Calculated properties

Hf2ZrTiO8 (Cmm2) (+1.2% biaxial strain in the (001) plane) was studied in GGA-PBEsol, where its lowest optical phonon at the zone centre (negative if imaginary) equals 66.80 cm⁻¹, its mean electronic relative permittivity equals 5.540 and its long-wavelength refractive index (mean over directions) equals 2.354.

Rb2NiBr5 (I4mm) (on the lattice of Cs2NiBr5) was studied in GGA-PBEsol, where its lowest optical phonon at the zone centre (negative if imaginary) equals 25.83 cm⁻¹.

Cd4SSeTe2 (P3m1) was studied in r2SCAN+D3(BJ), where its hole mass (harmonic mean over directions) equals 0.258 m_e.

Within r²SCAN, SnZrSi2CGe3 (Cm, monoclinic) (remark: without LO-TO splitting) is found to have a top optical phonon of 708 cm⁻¹.

Au2RbK2CsP2 (Pm, monoclinic) (biaxially strained by +2% in the (001) plane, cell otherwise fixed) was studied in PET-MAD-S 1.6 (machine-learned potential), where its lowest optical phonon at the zone centre (negative if imaginary) equals 35.43 cm⁻¹.

Mo2GaC (molybdenum gallium carbide) (C2/m, monoclinic) was studied in PBEsol+DMFT, where its largest lasting moment of a d shell in the paramagnet equals 0.136 μB, its largest instantaneous moment of a d shell equals 1.751 μB and its mass enhancement of the quasiparticles equals 1.115.

Within GGA-PBEsol, CoPtO2 delafossite is found to have a volume of 10.1 Å³ per atom.

intermetallic CdSc4Zr (P4/mmm, tetragonal) was studied in HISS, where its calculated band gap equals 0.00 eV.

Mg3HgO4 (magnesium mercury oxide) (Imm2, orthorhombic) was studied in RS-DDH, where its calculated band gap equals 2.73 eV.

SnSrSeO6 (P312, trigonal) (using the SrSnTeO6 cell parameters) was studied in PBE0-1/3 (remark: without LO-TO splitting), where its top optical phonon equals 698 cm⁻¹.

Within GGA-PBEsol, Ba2KPO (P4/mmm, tetragonal) is found to have a hole mass (harmonic mean over directions) of 0.232 m_e, a shear modulus (Hill average) of 27.48 GPa, a Young's modulus (Hill average) of 68.43 GPa, an elastic constant C11 of 92.89 GPa and an elastic constant C12 of 32.52 GPa.

Within GGA-PBEsol, intermetallic Ti5InAl4 (P4/mmm, tetragonal) is found to have an elastic constant C33 of 165.4 GPa, an elastic constant C44 of 108.6 GPa, a Poisson's ratio (Hill average) of 0.258, a longitudinal speed of sound in a polycrystal of 6.669 km/s, a transverse speed of sound in a polycrystal of 3.809 km/s and an elastic Debye temperature of 497.0 K.